## Cl<sub>8</sub>Cu<sub>2</sub>Pu (space group P-1)
r2SCAN+U+rVV10 results
average Bader volume of Cu: 11.1 Å^3
average Bader volume of Pu: 17.9 Å^3
average Bader volume of Cl: 28.9 Å^3

## Ga<sub>3</sub>In<sub>4</sub>Zn (space group C2/m)
r2SCAN results
average Bader volume of Zn: 16.4 Å^3
average Bader volume of In: 25.5 Å^3
average Bader volume of Ga: 19.3 Å^3

## Cd<sub>2</sub>Hg (space group I4/mmm)
r2SCAN results
average Bader volume of Hg: 25.9 Å^3
average Bader volume of Cd: 21.3 Å^3

## Ni2ZnAl2 (space group P4/mbm)
r2SCAN results
average Bader volume of Ni: 18.4 Å^3
average Bader volume of Zn: 13.9 Å^3
average Bader volume of Al: 6.4 Å^3